First-principles data

crystal	system	functional	remark	nearest surface Ta distance from adsorbate H [Å]	nearest surface Al distance from adsorbate H [Å]
atomically adsorbed hydrogen on O-covered Al3Ta(110) (Al-terminated, initial O coverage 8.6 per nm²)	1.4 nm² surface supercell	rev-vdW-DF2	the layer rearranges into a lower form than its reference; an adsorbed state may be short-lived; the layer has a lower arrangement that the search missed; the search may have missed a lower arrangement of the layer	1.87	1.98